Within hybrid DFT (HSE06), the (110) surface of Ir3PtGa4 (space group P4/mmm) (6.2 Å film) is found to have a theoretical VBM–CBM gap of 0.00 eV.